r²SCAN+rVV10 run on NH₂/NH-terminated amorphous Si₃N₄ (4.3 NH₂/nm², 4.3 NH/nm²), reaction N-H* + HfCl4 → N-HfCl3* + HCl at a full inhibitor layer of HCOOH (bound by HCOOH + NH2* → CHO2* + NH3; 4.3 per nm²), less one molecule per cell,, surface cell area 1.16 nm² (remark: one patch of a glass that a learned potential made; the slab has a lower form) finished: Bader charge of the reacting N atom at the transition state = -1.71 e, Bader charge of the reacting H atom at the transition state = 0.41 e, Bader charge of the reacting Hf atom at the transition state = 2.50 e, Bader charge of the reacting Cl atom at the transition state = -0.56 e